1. 2×1-reconstructed Si0.5Ge0.5(100) surface, one H per dimer atom, after 6.5 H per square nanometre are replaced by F, removal of one surface atom as GeF4(g), 1.23 nm² supercell: RPBE//r2SCAN+rVV10 (remark: not checked against measurements; a rebuilt layer, which a real surface needn't reach; an upper bound; one random arrangement of the alloy) removal energy at the easiest site found, with any ligands taken from the surface 4.89 eV
2. H-passivated Si(111) slab, one H per top Si atom, with 3.5 H per square nanometre adsorbed on it, removal of one surface atom as SiH4(g), 1.15 nm² supercell: rev-vdW-DF2//r2SCAN+rVV10 (remark: not checked against measurements; a rebuilt layer, which a real surface needn't reach; an upper bound) removal energy at the easiest site found, with any ligands taken from the surface 1.17 eV